Task: estimate the transition-state theory on HSE06-D3(BJ)//r2SCAN+rVV10 result for the reaction O-H* + MoCl5 → O-MoCl4* + HCl at a full inhibitor layer of 2,2,6,6-tetramethyl-3,5-heptanedione (enol) (bound by Hthd + OH* → C11H19O2* + H2O; 1.4 per nm²), less one molecule per cell, on amorphous SiO2 film surface with an areal OH density of 4.1/nm² (supercell area 1.45 nm², p_gas = 10 Pa) (remark: not checked against measurements; from a constrained structure, not a true saddle; one patch of a glass that a learned potential made; the products lie above the transition state; the slab has a lower form; with estimated vibrations).
Answer: Arrhenius activation energy of the surface reaction starting from the adsorbed state at 400 °C 0.56 eV, log10 of the rate constant from the adsorbed state in s⁻¹ at 400 °C 9.0 and log10 of the reactive uptake coefficient at 400 °C -0.1

Task: estimate the transition-state theory on r2SCAN+rVV10 result for the reaction C6H17N2Si* + H2 → SiMe2(NMe2)2 + H* at a full inhibitor layer of bis(dimethylamino)dimethylsilane (bound by SiMe2(NMe2)2 → SiC6H17N2* + ½ H2; 1.9 per nm²) on bare Ru(0001) (1.57 nm² cell, gas at 10 Pa) (remark: this method missed its lab check on layers' densities and losses; the reference surface relaxed to a lower form).
Answer: Arrhenius activation energy of the surface reaction starting from the adsorbed state at 250 °C 0.28 eV, log10(ν / s⁻¹) of the reaction out of the adsorbed state at 250 °C 12.0, log10 of the rate constant from the adsorbed state in s⁻¹ at 250 °C 9.3, log kb (base 10, backward reaction, s⁻¹) at 250 °C 5.1, Ea,des of the gaseous product at 250 °C (Arrhenius) 1.25 eV and log10 of the frequency factor for desorption of the gaseous product in s⁻¹ at 250 °C 21.3

Q: What does transition-state theory on ωB97M-V//r2SCAN+rVV10 give for the reaction N-H* + HfCp(NMe2)3 → N-Hf(C5H5)(NMe2)2* + HNMe2 (HfCp(NMe2)3 = (cyclopentadienyl)tris(dimethylamido)hafnium) at a full inhibitor layer of CF3COOH (bound by CF3COOH + NH2* → C2O2F3* + NH3; 3.4 per nm²) on amorphous Si3N4 with surface densities of 4.3 NH2 and 4.3 NH per nm² (supercell area 1.16 nm², p_gas = 10 Pa) (remark: not checked against measurements; from a constrained structure, not a true saddle; its edge-sharing tetrahedra may be unusually reactive; one patch of a glass that a learned potential made; the slab has a lower form; with estimated vibrations)?
A: The Arrhenius activation energy of the surface reaction starting from the adsorbed state at 250 °C is 2.32 eV, the log10 of the rate constant from the adsorbed state in s⁻¹ at 250 °C is -11.4 and the log10 of the reactive uptake coefficient at 250 °C is -22.9.